DFT results

Q: What does r2SCAN give for calcium interstitial in amorphous Zn2SiO4 (q = +2, midgap Fermi level, mean over the most stable site in each supercell) (remark: not checked against measurements; a learned potential made the glass)?
A: The incorporation energy with respect to bulk Ca is -5.40 eV and the insertion energy relative to an isolated Ca atom is -7.50 eV.

Q: What does optB86b-vdW on r2SCAN geometries give for a chromium-for-tungsten substitution (Cr_W) in tetragonal W2N [No. 141] (remark: not checked against measurements; the host's order may not be its lowest)?
A: The defect formation energy of dissolved Cr, chemical potentials fixed by bulk Cr and bulk W is -0.35 eV.